DFT results

Ru-Pt-Pd compound RuPt<sub>4</sub>Pd [P4/mmm], neutral platinum-on-ruthenium antisite, 54 atoms per supercell, pure elements as reference; PET-OMAD-S (machine-learned potential); formation energy: 0.04 eV
HfZrCSb [P63mc], neutral Sb vacancy, 32-atom cell, from the pure elements; r2SCAN meta-GGA; formation energy: 2.08 eV
calcium aluminum silicide (Ca<sub>4</sub>Al<sub>3</sub>Si) [Pmm2], neutral calcium monovacancy (next to 5 Al and 2 Si), 32 atoms per supercell, pure elements as reference; r2SCAN+D3(BJ); formation energy: 2.73 eV
Zr<sub>4</sub>CO [Pnc2], neutral zirconium self-interstitial, 24 atoms per supercell, pure elements as reference; DFT (PBEsol); formation energy: 4.80 eV
strontium rhodium cobalt silicide (SrRhCoSi<sub>2</sub>) [I-4m2], neutral rhodium-on-cobalt antisite, 25 atoms per supercell, pure elements as reference; DFT-LDA (remark: doubtful: it includes the strain energy of another functional's geometry); formation energy: -1.05 eV
tantalum niobium nitride (TaNbN<sub>2</sub>) [P-3m1], neutral nitrogen monovacancy, 36 atoms per supercell, pure elements as reference; MS-PBEl (remark: doubtful: it includes the strain energy of another functional's geometry); formation energy: 3.41 eV
Ga<sub>3</sub>Al<sub>3</sub>N<sub>4</sub>P<sub>2</sub> [P3m1], neutral gallium-on-phosphorus antisite (site 1 of 2), 36 atoms per supercell, pure elements as reference; SG4 (remark: doubtful: it includes the strain energy of another functional's geometry); formation energy: 1.49 eV
Si<sub>5</sub>Ge<sub>4</sub>Sn [C2], neutral tin monovacancy, 40 atoms per supercell, pure elements as reference; rev-vdW-DF2 (remark: doubtful: it includes the strain energy of another functional's geometry); formation energy: 2.81 eV